Computed values

clean TiN(100) surface, reaction Mo(NtBu)2(NMe2)2 → Mo(NtBu)2(NMe2)* + NMe2* (Mo(NtBu)2(NMe2)2 = bis(tert-butylimido)bis(dimethylamido)molybdenum) at a full inhibitor layer of ethanol (bound by EtOH → C2H5O* + ½ H2; 6.7 per nm²), supercell area 1.78 nm², p$_{gas}$ = 10 Pa
functional: transition-state theory on optB88-vdW//r²SCAN+rVV10
remark: not checked against measurements; from a constrained structure, not a true saddle; with estimated vibrations
Arrhenius activation energy for reaction from the adsorbed state (250 °C): 4.09 eV
log10(k/s⁻¹) from the adsorbed state at 250 °C: -30.9
log10 of the reaction probability at 250 °C: -43.3

clean (111) surface of copper, tricarbonyl(trimethylenemethane)ruthenium adsorbed on a full inhibitor layer of aniline (bound by aniline → C6H6N* + ½ H2; 5.4 per nm²), less one molecule per cell,, surface cell area 1.48 nm²
functional: transition-state theory on optB88-vdW//r²SCAN+rVV10
remark: not checked against measurements; with estimated vibrations
lg(k$_{des}$/s⁻¹), molecular desorption, T = 150 °C: 11.3
lg(k$_{des}$/s⁻¹), molecular desorption, T = 250 °C: 12.5